DFT results

When In4Al2P3As3 (P3m1) is calculated with GAM, the single-crystal elastic constant C13 is 25.15 GPa, the single-crystal elastic constant C33 is 117.3 GPa, the single-crystal elastic constant C44 is 30.06 GPa, the νH is 0.241, the Vickers hardness predicted by an empirical model is 5.191 GPa and the vL (polycrystal) is 4.795 km s⁻¹.
We ran r2SCAN meta-GGA on Ba2PbTe3 (P-3m1) and found that its single-crystal elastic constant C13 is 26.48 GPa, its single-crystal elastic constant C33 is 50.85 GPa, its single-crystal elastic constant C44 is 28.65 GPa, its νH is 0.265, its vL (polycrystal) is 3.186 km s⁻¹ and its transverse elastic wave velocity in the polycrystal is 1.802 km s⁻¹.
We ran r2SCAN meta-GGA on CaPbTeO6 (P312) (in the SrPbTeO6 lattice) and found that its single-crystal elastic constant C13 is 22.88 GPa, its single-crystal elastic constant C33 is 72.14 GPa, its single-crystal elastic constant C44 is 23.83 GPa, its νH is 0.276, its vL (polycrystal) is 4.449 km s⁻¹ and its transverse elastic wave velocity in the polycrystal is 2.474 km s⁻¹.
When MgTiBr6 (R-3) is calculated with WC, the single-crystal elastic constant C13 is 19.59 GPa, the single-crystal elastic constant C33 is 62.51 GPa, the single-crystal elastic constant C44 is 20.87 GPa, the νH is 0.240, the vL (polycrystal) is 3.540 km s⁻¹ and the transverse elastic wave velocity in the polycrystal is 2.070 km s⁻¹.
When MnTaNb (P3m1) is calculated with DFT (PBEsol), the single-crystal elastic constant C13 is 168.4 GPa, the single-crystal elastic constant C33 is 275.4 GPa, the single-crystal elastic constant C44 is 97.61 GPa, the νH is 0.340, the vL (polycrystal) is 5.155 km s⁻¹ and the transverse elastic wave velocity in the polycrystal is 2.535 km s⁻¹.
When Sr2CoAl (R3m) (in the Sr2PdAl lattice) is calculated with DFT (PBEsol), the single-crystal elastic constant C13 is 5.63 GPa, the single-crystal elastic constant C33 is 18.47 GPa, the single-crystal elastic constant C44 is 5.36 GPa, the νH is 0.297, the vL (polycrystal) is 2.801 km s⁻¹ and the transverse elastic wave velocity in the polycrystal is 1.506 km s⁻¹.
We ran r2SCAN meta-GGA on Mo2NiCo (P4/mmm) (remark: doubtful) and found that its single-crystal elastic constant C13 is 191.7 GPa, its single-crystal elastic constant C33 is 391.1 GPa, its single-crystal elastic constant C44 is 165.8 GPa and its νH is 0.309.
When RbLiHgTe2 (I-4m2) is calculated with AM05, the single-crystal elastic constant C13 is 12.84 GPa, the single-crystal elastic constant C33 is 34.31 GPa, the single-crystal elastic constant C44 is 8.22 GPa, the νH is 0.290, the vL (polycrystal) is 2.514 km s⁻¹ and the transverse elastic wave velocity in the polycrystal is 1.367 km s⁻¹.
We ran rev-vdW-DF2 on IrSeF (P3m1) and found that its single-crystal elastic constant C13 is 33.16 GPa, its single-crystal elastic constant C33 is 47.15 GPa, its single-crystal elastic constant C44 is 22.34 GPa and its νH is 0.271.
We ran r2SCAN+D3(BJ) on Sn2TeO6 (P-31m) and found that its single-crystal elastic constant C13 is 17.34 GPa, its single-crystal elastic constant C33 is 35.19 GPa, its single-crystal elastic constant C44 is 8.28 GPa and its νH is 0.266.
We ran r2SCAN meta-GGA on RhNi4 (I4/mmm) and found that its single-crystal elastic constant C13 is 177.2 GPa, its single-crystal elastic constant C33 is 296.1 GPa, its single-crystal elastic constant C44 is 150.7 GPa, its largest local magnetic moment (spin contribution) is 0.877 μB, its element-resolved orbital moment for the most magnetic element is 0.059 μB and its νH is 0.289.
When SrInAlS4 (P4/nbm) is calculated with DFT (PBEsol), the single-crystal elastic constant C13 is 17.69 GPa, the single-crystal elastic constant C33 is 108.4 GPa, the single-crystal elastic constant C44 is 14.73 GPa, the νH is 0.270, the vL (polycrystal) is 4.275 km s⁻¹ and the transverse elastic wave velocity in the polycrystal is 2.399 km s⁻¹.
We ran DFT (PBEsol) on CrPd5Cu2 (I4/mmm) (remark: not the ground state) and found that its single-crystal elastic constant C13 is 167.0 GPa, its single-crystal elastic constant C33 is 221.1 GPa, its single-crystal elastic constant C44 is 105.5 GPa, its largest local magnetic moment (spin contribution) is 2.738 μB, its νH is 0.336 and its vL (polycrystal) is 5.070 km s⁻¹.
When ScNiO3 (R3c) is calculated with DFT (PBEsol), the single-crystal elastic constant C13 is 136.2 GPa, the single-crystal elastic constant C33 is 197.1 GPa, the single-crystal elastic constant C44 is 74.82 GPa, the largest local magnetic moment (spin contribution) is 0.709 μB, the νH is 0.343 and the vL (polycrystal) is 7.298 km s⁻¹.
We ran DFT (PBEsol) on AgNi3Cu2 (P-3m1) and found that its single-crystal elastic constant C13 is 118.0 GPa, its single-crystal elastic constant C33 is 323.4 GPa, its single-crystal elastic constant C44 is 57.87 GPa, its largest local magnetic moment (spin contribution) is 0.232 μB, its νH is 0.334 and its vL (polycrystal) is 5.335 km s⁻¹.
We ran vdW-DF2 on FrAg3S2 (P-3m1) (remark: doubtful: it relaxed to a cell whose proportions differ from the given one's by over 8%) and found that its single-crystal elastic constant C13 is 9.33 GPa, its single-crystal elastic constant C33 is 9.89 GPa, its single-crystal elastic constant C44 is 8.55 GPa, its νH is 0.296, its vL (polycrystal) is 1.940 km s⁻¹ and its transverse elastic wave velocity in the polycrystal is 1.044 km s⁻¹.
We ran BLYP+D3(BJ) on Mg2SnSe4 (I-42m) and found that its single-crystal elastic constant C13 is 35.89 GPa, its single-crystal elastic constant C33 is 53.73 GPa, its single-crystal elastic constant C44 is 27.84 GPa, its νH is 0.315, its vL (polycrystal) is 3.728 km s⁻¹ and its transverse elastic wave velocity in the polycrystal is 1.938 km s⁻¹.
When AgLiCdSiSe4 (I-4) is calculated with DFT (PBEsol), the single-crystal elastic constant C13 is 37.15 GPa, the single-crystal elastic constant C33 is 55.63 GPa, the single-crystal elastic constant C44 is 17.51 GPa, the νH is 0.350, the vL (polycrystal) is 3.668 km s⁻¹ and the transverse elastic wave velocity in the polycrystal is 1.763 km s⁻¹.
We ran DFT (PBEsol) on MgB2GeO6 (R-3) and found that its single-crystal elastic constant C13 is 72.75 GPa, its single-crystal elastic constant C33 is 223.1 GPa, its single-crystal elastic constant C44 is 72.18 GPa, its νH is 0.243, its vL (polycrystal) is 8.509 km s⁻¹ and its transverse elastic wave velocity in the polycrystal is 4.958 km s⁻¹.
We ran r2SCAN meta-GGA on GaBP2 (R3m) and found that its single-crystal elastic constant C13 is 48.11 GPa, its single-crystal elastic constant C33 is 292.9 GPa, its single-crystal elastic constant C44 is 75.16 GPa, its νH is 0.203, its Vickers hardness predicted by an empirical model is 12.73 GPa and its vL (polycrystal) is 7.771 km s⁻¹.
We ran r2SCAN meta-GGA on Fe9Al2Ge (P-3m1) and found that its single-crystal elastic constant C13 is 74.48 GPa, its single-crystal elastic constant C33 is 324.2 GPa, its single-crystal elastic constant C44 is 59.18 GPa, its largest local magnetic moment (spin contribution) is 2.604 μB, its νH is 0.310 and its vL (polycrystal) is 5.950 km s⁻¹.
We ran r2SCAN+D3(BJ) on VMo3S7Se (P3m1) (in the NbMo3S7Se lattice) and found that its single-crystal elastic constant C13 is 7.18 GPa, its single-crystal elastic constant C33 is 45.60 GPa, its single-crystal elastic constant C44 is 14.78 GPa, its largest local magnetic moment (spin contribution) is 0.987 μB and its νH is 0.211.
When UO2Cl2 (R-3m) is calculated with rVV10, the single-crystal elastic constant C13 is 2.56 GPa, the single-crystal elastic constant C33 is 41.37 GPa, the single-crystal elastic constant C44 is 7.67 GPa and the νH is 0.292.
We ran vdW-DF2 on SiI3 (R-3) and found that its single-crystal elastic constant C13 is 4.78 GPa, its single-crystal elastic constant C33 is 20.78 GPa, its single-crystal elastic constant C44 is 3.82 GPa and its νH is 0.276.